Simulation summary

In interstitial near the amorphous HfO2/amorphous InGaZn4O7 interface, 6.0 Å into the amorphous HfO2 from interface 1, bonded to 6 O at charge +3, bonded to 1 Hf + 3 O at charge +1 by r²SCAN (remark: one site in one model; shallow levels aren't counted) -> stable charge across the gap of amorphous InGaZn4O7 3 e